DFT results

At the rev-vdW-DF2 level, Ti(HBr)(NH2)Br on N/Ti-terminated TiN(100) (remark: some starts fell apart, so it may be short-lived) shows a Bader charge on the adsorbate (net) of -0.13 e, a work-function difference between the surface with and without the adsorbate, one adsorbate per 1.07 nm² of 0.34 eV and a highest-frequency harmonic mode of the adsorbate of 3445 cm⁻¹.
At the rev-vdW-DF2 level, CHCHCHCHCHC adsorbed on the Si-terminated (112) surface of tetragonal MoSi2 shows a Bader charge on the adsorbate (net) of -2.30 e, a work-function difference between the surface with and without the adsorbate, one adsorbate per 1.24 nm² of -0.35 eV and a highest-frequency harmonic mode of the adsorbate of 3067 cm⁻¹.
According to r2SCAN+rVV10, CO2 adsorbed on bare CoSi2(111), ending in a Si-Co-Si trilayer (coverage 0.91 per nm², intact) has a Bader charge on the adsorbate (net, positive for electron loss) of -1.46 e and a Δφ upon adsorption of 0.08 eV.
At the r2SCAN+rVV10 level, SO2 on partially silylated alpha-cristobalite SiO2(101) with 2.4 OSiMe3 and 2.4 OH per nm² (coverage 0.61 per nm², intact) (remark: distant slab atoms move, so it may depend on the cell's size; one of several forms of this termination; at best metastable, as a reacted form is lower in r2SCAN+rVV10) shows a Bader charge on the adsorbate (net, positive for electron loss) of -0.04 e and an adsorbate-induced shift of the vacuum level of 0.10 eV.
According to r2SCAN+rVV10, Cr(CO)6 adsorbed on bare Rh(111) (coverage 1.01 per nm², intact) (remark: at best metastable, as a reacted form is lower in r2SCAN+rVV10) has a Bader charge on the adsorbate (net, positive for electron loss) of -0.08 e and a Δφ upon adsorption of -0.45 eV.
At the r2SCAN+rVV10 level, Pt(PF3)4 on hydroxylated α-Al2O3(0001) with 15.3 bridging OH per nm² (coverage 0.73 per nm², intact) shows a Bader charge on the adsorbate (net, positive for electron loss) of -0.04 e and an adsorbate-induced shift of the vacuum level of 0.25 eV.
At the rev-vdW-DF2 level, adsorbed AlH3I on Cu(111) (remark: a bond is so stretched that an adsorbate may be little more than its pieces; some starts fell apart, so it may be short-lived) shows a Bader charge on the adsorbate (net) of -0.04 e, a work-function difference between the surface with and without the adsorbate, one adsorbate per 0.9 nm² of -0.21 eV and a highest-frequency harmonic mode of the adsorbate of 1901 cm⁻¹.
At the rev-vdW-DF2 level, adsorbed NHN on Ru(10-15) shows a Bader charge on the adsorbate (net) of -0.93 e, a work-function difference between the surface with and without the adsorbate, one adsorbate per 1.35 nm² of -0.22 eV and a highest-frequency harmonic mode of the adsorbate of 3309 cm⁻¹.